With PBEsol on r²SCAN+rVV10 geometries, we obtain for a free-standing (101) film of 8 cation layers cut from polar orthorhombic (Pca21) ZrO2 (polar axis c, 1×2 cell, with 1 × (O²⁻ added on the positive face and O²⁻ taken off on the negative face) per 74 Å² cell) (remark: not checked against measurements) a surface energy per unit area (mean of both faces) of 1.61 J m-2, a relative energy with the bulk monoclinic (P21/c) phase set to zero of 519.5 meV per cation, a ΔE_bulk of the parent phase relative to the m-phase (P21/c) of 52.3 meV per cation, a per-pair energy of adding charges to the surfaces of the bare film (negative means energetically favourable) of -1.562 eV and an E_vac at the face with positive polarisation charge referenced to E_vac at the face with negative polarisation charge of 0.36 eV. With LDA on r²SCAN+rVV10 geometries, we obtain for free-standing HfO2(111) (cubic P-43m parent phase, thickness of 5 cation layers) (at -4.5% biaxial strain, bare, held to its symmetry) (remark: not checked against measurements; keeps its phase only while its symmetry is held) a surface energy per unit area (mean of both faces, relative to the equally strained crystal) of 0.99 J m-2, a formation energy from unstrained monoclinic (P21/c) bulk of 457.8 meV per cation and an E_vac at the face with positive polarisation charge referenced to E_vac at the face with negative polarisation charge of 0.34 eV.